Calculated properties

* otherwise H-covered Si(001)-2×1, band of the antisymmetric deformation of GeH3 bonded to Ge (4 modes per cell) at the reacting site after the step Ge2H6(g) → GeH3* + GeH3* (at neighbouring atoms of two dimers in one row (bare Ge and bare Ge)), 2.4 nm² cell: PBEsol (remark: not checked against measurements; the product may have lower forms; rough, from few k-points) infrared intensity (per cell, summed over both in-plane directions) 220 km/mol
* amorphous SiO$_2$ with 4.1 OH/nm², band of the N-C stretch of CH3 bonded to N (mixed with the C-C stretch of CH3 bonded to C; the 3rd highest in wavenumber of 3 such; 2 modes per cell) at the reacting site after the step O-H* + Hf(NEtMe)4 → O-Hf(NEtMe)3* + HNEtMe, 1.5 nm² cell: rev-vdW-DF2 (remark: not checked against measurements; one small patch, and a learned potential made the glass; the product may have lower forms) infrared intensity (per cell, field normal to the surface) 68 km/mol